the reaction Rh(cod)(Cp)* → Rh(cyclo[CCHCHCHCH])(cod)* + H* on Rh(111) precovered with 10.2 H per nm², 1.57 nm² cell, cod: 1,5-cyclooctadiene by r2SCAN+rVV10//rev-vdW-DF2 (remark: the same calculation in rev-vdW-DF2 missed its lab check on clean surfaces' barriers; the barrier may be too high, as the path starts above the reactants' lowest state; any barrier to entering the layer is left out; the slab's lower magnetic state isn't used) -> ETS − E(gas-phase reactant) -1.33 eV
a-SiO2 (4.1 OH/nm²), reaction O-H* + TaCl5 → O-TaCl4* + HCl, A = 1.45 nm², P = 10 Pa by transition-state theory on r2SCAN+rVV10 (remark: this method missed its lab check on sticking probabilities; a lower path may exist; one patch of a glass that a learned potential made; the saddle may be that of another motion; the slab has a lower form) -> log10(net TOF / s⁻¹) at 150 °C, without competing reactions 4.1, log10(net TOF / s⁻¹) at 250 °C, without competing reactions 4.0, log10(net TOF / s⁻¹) at 350 °C, without competing reactions 3.9, log10(net TOF / s⁻¹) at 450 °C, without competing reactions 3.8
gaseous Sc(SiMe3)Cl2, name: dichloro(trimethylsilyl)scandium by ωB97X-D3(BJ) -> ZPVE 3.100 eV
Si nitride Si-N bond cleavage by F⁻ (Si(NHSiH3)3-NH2 cluster, water as solvent), associative pathway, 3 additional explicit waters, etchant concentration 1 mol/L by LC-ωPBE-D3(BJ)/SMD//B3LYP-D4 (remark: this method missed its lab check) -> free energy of the pre-reaction complex with respect to the isolated reactants at 25 °C 31.0 kJ mol⁻¹, G(TS1) − G(separated reactants) for Si–F formation at 25 °C 59.0 kJ mol⁻¹, relative free energy ΔG of the adduct IM1 at 25 °C (separated reactants taken as zero) 50.9 kJ mol⁻¹, ΔG(IM2) relative to isolated reactants (adduct, T = 25 °C) 42.4 kJ mol⁻¹, Gibbs free energy of TS3 (Si-N bond cleavage) relative to the separated reactants at 25 °C 72.8 kJ mol⁻¹, Gibbs free energy change from the separated reactants to the product complex at 25 °C -5.2 kJ mol⁻¹
α-N4Si3, Ce dopant on a Si site, Wyckoff position 6c, coordinated by 4 N at an average distance of 1.74 Å by G₀W₀@r2SCAN + r2SCAN relaxation energies (remark: less sure for a partly filled d or f shell; the host's gap may be too narrow; a doubtful quasiparticle; not converged with the cell's size; not checked against measurements) -> ε(−/0) − Ev 3.00 eV
Ba/F co-substituted TiO2 (α-PbO2 type, 16 f.u., 1 Ba replacing Ti and 2 F replacing O), most stable configuration found, fully relaxed cell by r2SCAN+rVV10 (remark: this method missed its lab check; the rutile cell is partly reconstructed; the rutile cell can't hold a distortion that may lower it; the α-PbO2-type cell is partly reconstructed; these methods wrongly put other TiO2 phases below rutile; the α-PbO2-type cell's phonons weren't tested) -> E − E_rutile -61.3 meV per formula unit
NbSi2 (P6222), randomly placed Nb vacancies, 3.2 per 100 lattice sites, or 10% of the Nb sites by r2SCAN on PBEsol geometries -> density of states at the Fermi level 0.28 states/(eV atom)
fifth intermediate in the aqueous cleavage of the Si-N bond of Si(NH2)2F-NHSiH3 (a cluster model of silicon nitride) by NH2OH (by its O), 3 further explicit waters, etchant at 1 mol/L, associative path; at this point: adduct by ωB97M-V/SMD//B3LYP-D4 -> bond order (Wiberg) of the Si–N linkage to the departing fragment 0.65, IAO charge on the central Si atom 1.79 e, q_IAO(leaving N) -1.19 e
amorphous silicon oxyfluoride (SiOF) whose F atomic fraction is 7% (represented by Si36F8O68), one triplet O2 molecule, guest in the most stable position of one cell, its centre 3 Å from the nearest atom of the empty glass, nearest guest–host pair O–O at 3.08 Å by r2SCAN on r2SCAN+rVV10 geometries (remark: not checked against measurements; the glass is a bond-switching model; the search can miss sites where the gas takes an electron or reacts) -> gas insertion energy E_ins (w.r.t. the free gas, negative for binding) -0.10 eV
a-InGaZnO4 (low density, 5.53 g/cc), Zn atom (bonded to 3 O; 3.16 Å from the defect) at an O vacancy holding one H (charge +1; as H on metal; the missing O was bonded to 1 Ga and 3 Zn; nearest metals Ga at 1.9 Å, Zn at 2.1 Å, Zn at 2.7 Å, Zn at 3.3 Å and Zn at 3.4 Å) by DFT-r2SCAN (remark: such values missed their lab check; a learned potential made the glass) -> nuclear quadrupole coupling constant C_Q of ⁶⁷Zn 46.8 MHz, quadrupole asymmetry parameter η 0.80
CH2CCHCCH_ads on molybdenum (111) by detailed balance with unit sticking on optB88-vdW//rev-vdW-DF2 (remark: the same calculation in rev-vdW-DF2 missed its lab check on binding energies) -> log10 of the desorption rate constant in s⁻¹ at 200 °C -32.7, log10 of the desorption rate constant in s⁻¹ at 300 °C -23.4, log10 of the desorption rate constant in s⁻¹ at 400 °C -17.0
diffusion of the Ni self-interstitial in bulk MnP-type NiSi by DFT-PBEsol (remark: not checked against measurements; a path might leave an antisite behind) -> barrier to migration 2.02 eV